DFT results

HSE06, with r2SCAN's spin-orbit correction gives Sr₃Si₂As₄ (C2/c) a calculated absorber band gap in the cell of 1.52 eV.
HSE06, with r2SCAN's spin-orbit correction predicts that BaMg₂P₂ (P3̄m1) has a calculated absorber band gap in the cell of 1.77 eV.
HSE06, with r2SCAN's spin-orbit correction predicts that Zn₃BeTe₄ (P4̄3m) has a calculated absorber band gap in the cell of 2.50 eV.
HSE06, with r2SCAN's spin-orbit correction predicts that MgCdGe₂As₄ (I4̄) has a calculated absorber band gap in the cell of 1.06 eV.
HSE06, with r2SCAN's spin-orbit correction gives BaNiO₂ (Cmcm) a calculated absorber band gap in the cell of 2.68 eV.
When Cu2ZnSiTe4 (stannite, I-42m) is measured, the band gap is 1.47 eV (300 K, direct). HSE06, with r2SCAN's spin-orbit correction gives kesterite Cu₂ZnSiTe₄ (light: 520, lifetime: 1, gap: HSE06, bands: semilocal) a calculated absorber band gap in the cell of 1.11 eV.
HSE06, with r2SCAN's spin-orbit correction gives CdZn₄Se₄S (Imm2) a calculated absorber band gap in the cell of 2.21 eV.
G0W0 from r2SCAN, with r2SCAN's spin-orbit correction gives NaSrAsS₄ (Ama2) (light: 405, lifetime: 1, gap: G0W0, bands: semilocal) a calculated absorber band gap in the cell of 3.51 eV.
HSE06, with r2SCAN's spin-orbit correction gives stannite-type CuZn₂InSe₄ (light: 638, lifetime: 1, gap: HSE06, bands: semilocal, hole mobility: 5.7) (remark: with an input set by hand) a calculated absorber band gap in the cell of 1.42 eV.
HSE06, with r2SCAN's spin-orbit correction predicts that RbLiHgS₂ (I4̄m2) has a calculated absorber band gap in the cell of 2.05 eV.
HSE06, without spin-orbit coupling gives KSmO2 (R-3m) (remark: 4f levels left out) a calculated absorber band gap in the cell of 5.28 eV.
Experimentally, InP (F-43m) has a band gap of 1.42 eV (zincblende, 0 K). HSE06, with r2SCAN's spin-orbit correction predicts that indium phosphide (InP) has a calculated absorber band gap in the cell of 1.34 eV.